When CHOH* on Rh(111) at an acac precoverage of 1.3 nm⁻² (1.57 nm² cell, acac: acetylacetonate) is calculated with rev-vdW-DF2 (remark: this method missed its lab check on clean surfaces; the clean surface's cell may differ in width), the ΔE_ads relative to the clean surface (positive = weaker adsorption) is -0.28 eV. We ran r²SCAN+rVV10//rev-vdW-DF2 on H2O* on C2H5-precovered Ru(0001), 5.9 C2H5 nm⁻² (cell cross-section 1.02 nm^2) (remark: the same calculation in rev-vdW-DF2 missed its lab check on clean surfaces; it binds differently on the clean surface) and found that its ΔE_ads relative to the clean surface (positive = weaker adsorption) is 0.50 eV. We ran RPBE//rev-vdW-DF2 on Mo((CH3)3CN)2Cl2 adsorbed on Mo(110) precovered with 11.4 O per nm² (cell cross-section 1.75 nm^2) (remark: the same calculation in rev-vdW-DF2 missed its lab check on clean surfaces; the layer rearranges into a higher form than its reference, and a lower one may exist; it may split as it lands; an adsorbed state may be short-lived; the layer has a lower arrangement that the search missed) and found that its ΔE_ads relative to the clean surface (positive = weaker adsorption) is 4.46 eV. We ran r²SCAN+rVV10//rev-vdW-DF2 on SiH3CH3 adsorbed on the silicon-terminated (112) face of tetragonal MoSi2 already covered with 19.4 molybdenum atoms per square nanometer (cell cross-section 1.24 nm^2) (remark: the same calculation in rev-vdW-DF2 missed its lab check on clean surfaces; an adsorbed state may be short-lived; it may split as it lands; it binds differently on the clean surface) and found that its ΔE_ads relative to the clean surface (positive = weaker adsorption) is -2.08 eV. When Co(acac)3 adsorbed on Co/Si-terminated CoSi(100) precovered with 5.1 Cl per nm² (1.56 nm² cell, acac: acetylacetonate) is calculated with r²SCAN+rVV10//rev-vdW-DF2 (remark: the same calculation in rev-vdW-DF2 missed its lab check on clean surfaces; the slab's lower magnetic state isn't used; it binds differently on the clean surface), the ΔE_ads relative to the clean surface (positive = weaker adsorption) is 1.81 eV. We ran RPBE//rev-vdW-DF2 on CHOH/Ir(111) with 1.2 EtCp nm⁻² preadsorbed (cell cross-section 1.61 nm^2) (remark: the same calculation in rev-vdW-DF2 missed its lab check on clean surfaces; the clean surface's cell may differ in width) and found that its ΔE_ads relative to the clean surface (positive = weaker adsorption) is 0.14 eV. When SiH3N(CH3)2 adsorbed on Si-terminated IrSi(011) (axes b < a < c) precovered with 3.8 N(CH3)2 per nm² (cell cross-section 1.57 nm^2) is calculated with rev-vdW-DF2 (remark: this method missed its lab check on clean surfaces; the layer rearranges into a higher form than its reference, and a lower one may exist; it may split as it lands; a pose with a barely broken bond is lower; an adsorbed state may be short-lived), the ΔE_ads relative to the clean surface (positive = weaker adsorption) is 1.00 eV. We ran RPBE//rev-vdW-DF2 on Co(iPr-amd)2 adsorbed on Si-terminated CoSi2(111) precovered with 0.7 iPr-amd per nm² (1.49 nm² cell, iPr-amd: N,N'-diisopropylacetamidinate) (remark: the same calculation in rev-vdW-DF2 missed its lab check on clean surfaces; may be bound too weakly, as this method favours another spin; it binds differently on the clean surface) and found that its ΔE_ads relative to the clean surface (positive = weaker adsorption) is 2.02 eV. We ran RPBE//rev-vdW-DF2 on Al(C2H5)3 adsorbed on Al-terminated RuAl(100) with 3.1 Cp groups per nm² adsorbed beforehand (cell cross-section 1.61 nm^2) (remark: the same calculation in rev-vdW-DF2 missed its lab check on clean surfaces; the clean surface's cell may differ in width; it binds differently on the clean surface) and found that its ΔE_ads relative to the clean surface (positive = weaker adsorption) is 0.70 eV. When TiBr4 on Al-precovered (17.1 nm⁻²), Al-terminated Al3Ti(110) (cell cross-section 1.4 nm^2) is calculated with rev-vdW-DF2 (remark: this method missed its lab check on clean surfaces; the program warned about an electronic state; it binds differently on the clean surface), the ΔE_ads relative to the clean surface (positive = weaker adsorption) is 1.62 eV. We ran r²SCAN+rVV10//rev-vdW-DF2 on SiHCl3 adsorbed on Ru/Si-terminated CsCl-type RuSi(110) precovered with 7.2 Cl per nm² (0.97 nm² cell) (remark: the same calculation in rev-vdW-DF2 missed its lab check on clean surfaces; an adsorbed state may be short-lived; it may split as it lands; it binds differently on the clean surface) and found that its ΔE_ads relative to the clean surface (positive = weaker adsorption) is 0.11 eV. We ran rev-vdW-DF2 on RhCl3(ads) on (Al,Rh)-terminated RhAl(110) with H preadsorbed at 11.9 nm⁻² (cell cross-section 1.01 nm^2) (remark: this method missed its lab check on clean surfaces; it may split as it lands; an adsorbed state may be short-lived) and found that its ΔE_ads relative to the clean surface (positive = weaker adsorption) is 0.04 eV. When Ni(tmeda)Cl2 adsorbed on Ni/Si-terminated NiSi(111) precovered with 5.2 Cl per nm² (1.54 nm² cell, tmeda: tetramethylethylenediamine) is calculated with optB88-vdW//rev-vdW-DF2 (remark: the same calculation in rev-vdW-DF2 missed its lab check on clean surfaces; the layer rearranges into a higher form than its reference, and a lower one may exist; it may split as it lands; the search may have missed a lower arrangement of the layer; it binds differently on the clean surface), the ΔE_ads relative to the clean surface (positive = weaker adsorption) is 0.94 eV. When AlI3 adsorbed on the CO-precovered (8.5 nm⁻²), Al/Ni-terminated NiAl(110) surface (cell cross-section 0.94 nm^2) is calculated with r²SCAN+rVV10//rev-vdW-DF2 (remark: the same calculation in rev-vdW-DF2 missed its lab check on clean surfaces; it may split as it lands; it binds differently on the clean surface), the ΔE_ads relative to the clean surface (positive = weaker adsorption) is 1.60 eV. We ran RPBE//rev-vdW-DF2 on Al(CH3)2Cl adsorbed on Al-terminated θ-CuAl2(001) precovered with 1.1 iPr-amd per nm² (1.83 nm² cell, iPr-amd: N,N'-diisopropylacetamidinate) (remark: the same calculation in rev-vdW-DF2 missed its lab check on clean surfaces; the clean surface's cell may differ in width) and found that its ΔE_ads relative to the clean surface (positive = weaker adsorption) is 0.44 eV.